DFT results

Sc2SnP (Cmcm)
functional: DFT (PBEsol)
density of states within about 0.2 eV of the Fermi level: 0.395 states/eV per atom
shear modulus (Hill average): 48.68 GPa
Young's modulus (Hill average): 122.9 GPa
Poisson's ratio (Hill average): 0.262
longitudinal speed of sound in a polycrystal: 5.614 km/s
transverse speed of sound in a polycrystal: 3.187 km/s